We ran GGA-PBE on ordered GeS0.5Te0.5 (space group Cm) and found that its mean atomic volume is 24.6 Å^3/atom.
We ran MACE-MPA-0+D3(BJ) (machine-learned potential) on Ag2ZnSiSO3 (space group Pc) and found that its mean atomic volume is 14.5 Å^3/atom.
We ran PET-MAD-S 1.6 (machine-learned potential) on SiC3 (space group P-4m2) and found that its mean atomic volume is 8.0 Å^3/atom.
We ran GGA-PBE on HfZrGeSiO8 (space group I-4) and found that its mean atomic volume is 10.4 Å^3/atom.